We ran r2SCAN on Ca4IrCu in C2/c and found that its near-Fermi-level density of states (DOS, window half-width ≈ 0.4 eV) is 0.500 states/eV per atom.